Computed values

[GAM] AlKSi (P6̄m2): harmonic average of the effective mass of holes over crystal directions = 0.528 m_e, shear modulus (VRH average) = 23.64 GPa, modulus of elasticity (Hill average) = 57.55 GPa, elastic stiffness constant C11 = 115.2 GPa, elastic stiffness constant C12 = 33.04 GPa
[DFT (LDA)] LaRbSeTe (R3m): average volume per atom = 34.7 Å^3/atom
[rVV10] SnHfTa2S8 (P2/m): B0 = 40 GPa
[DFT (PBEsol)] ordered ZnSn₀.₅Ge₀.₅As₂ (I4̄) (remark: doubtful: the gap is so narrow that the bands may be crossed or inverted): computed VBM–CBM gap = 0.03 eV
[PBE0] CInLaN₂O₂ (P3m1), in the LaYCN₂O₂ lattice: computed lowest direct band-gap energy E_dir = 4.123 eV
[hybrid DFT (HSE06)] AgKO₄S (I4̄): formation energy per atom = -1.50 eV/atom
[PET-MAD-S 1.6 (machine-learned potential)] NaYOsH6 (F-43m) (remark: without LO-TO splitting): ω_max(Γ) = 2035 cm^-1
[hybrid DFT (HSE06)] Fe₂LaO₆Sr (Fm3̄m): B0 = 184 GPa